Task: estimate the r2SCAN meta-GGA result for fluorite PtAl2(110) with 16.2 O atoms per nm², deposited at random and annealed (mean of 2 samples, 148 Å² surface cell) (remark: not checked against measurements).
Answer: share of surface-reflected electrons that conserve k∥ 0.29 and electron interband reflection coefficient 0.53